Q: What does HSE06 (relaxed in HSE06) give for interstitial H in amorphous InGaZnO4 (cooled at 270 K/ps) (168-atom sample no. 5, Fermi level at the conduction band minimum, against ½H2) (remark: a learned potential made the glass; not checked against measurements; includes a lasting rearrangement of the glass)?
A: The lowest formation energy over all sites for a hydroxyl next to two trapped electrons at charge -1 is -1.10 eV.